Task: estimate the DFT (PBE) result for MgPt2In3 [R3m].
Answer: unit-cell edge length a 4.549 Å and c lattice constant 22.23 Å

Q: What does DFT-LDA give for Rb4CaCd3Cl12 [Im-3m]?
A: The hole effective mass (harmonic mean over directions) is 0.697 mₑ.

Q: What does HSE06 hybrid DFT give for Mg2CdO3 [C2/m]?
A: The calculated maximum bandgap in the neighbourhood of the Fermi energy is 3.531 eV and the calculated energy of the lowest unoccupied state relative to the highest occupied state is 3.531 eV.

Q: What does PET-OMAD-S (machine-learned potential) give for the neutral Si vacancy in CaF2-type NiSi2 (24-atom host supercell, Si-rich regime)?
A: The defect formation enthalpy ΔHf is 0.7 eV.

Task: estimate the DFT (PBEsol) result for Cd2Zn2S3Se [Cm].
Answer: unit-cell edge length a 14.86 Å, lattice parameter b 3.986 Å and c lattice constant 6.905 Å

Task: estimate the r²SCAN+SOC result for RbLi2Au3 [P-3m1].
Answer: atomic volume 23 Å3/atom

Q: What does r2SCAN meta-GGA give for Pd3PtGe2Si2 [Pm] (remark: doubtful: it includes the strain energy of another functional's geometry)?
A: The formation energy per atom is -0.5 eV/atom.

Task: estimate the PET-OMAD-S (machine-learned potential) result for the (100) surface of Sn6Ge3PbSi2 [C2] (6.6 Å film).
Answer: surface energy σ 0.8 J/m2